Calculations on the Y2In(11-20) surface (P6_3/mmc, No. 194) with GGA-PBE yield a surface energy of 0.91 J/m².
With r2SCAN+rVV10, we obtain for the Pt7Rh2Te8(0001) surface (R3m, No. 160) a surface energy of 0.66 J/m².
With r²SCAN, we obtain for the (110) surface of AcAlSi (Imma) a surface energy of 1.02 J/m².
Calculations on the Na2ZrN2(0001) surface (P-3m1, No. 164) with r2SCAN+rVV10 yield a surface energy of 0.20 J/m².